Calculated properties

crystal & symmetry & system & functional & remark & theoretical band gap [eV] \\
\hline
V6MoSi & Pm-3 & - & hybrid DFT (HSE06) & - & 0.00 \\
intermetallic Ag2GaAl4 & R-3m & (11-20)-oriented surface, t_film = 4.5 Å & hybrid DFT (HSE06) & - & 0.00 \\
intermetallic CoNi5Cu4 & P4/mmm & (110)-oriented surface, t_film = 5.2 Å & hybrid DFT (HSE06) & - & 0.00 \\
Fe2Pt4Ni3 & C2/m & - & hybrid DFT (HSE06) & - & 0.00 \\
HfSTe & Pm & - & HSE06+D3(BJ) & doubtful: the smearing may have much effect on the result & 0.00 \\
AuAlS2 (gold aluminum sulfide) & R-3m & (11-20)-oriented surface, t_film = 12.3 Å & HSEsol & - & 2.63 \\
Fe3As (iron arsenide) & P63/mmc & (0001)-oriented surface, t_film = 8.4 Å & HSE03 & - & 0.00 \\
ordered SnS0.5Se1.5 & Cm & - & GW (G0W0 from PBE) & - & 1.44 \\